Calculated properties

With HSE06 ΔSCF on r2SCAN geometries, we obtain for a phosphorus atom occupying an aluminum lattice site (P(Al)) in wurtzite AlN (P6_3mc) (charge +2, atom: Al with 4 N at 1.86 to 2.01 Å, 3.1 Å from the defect) (remark: such values missed their lab check, which had only other elements) a ΔE_B(Al 2p) relative to the perfect crystal of 1.25 eV.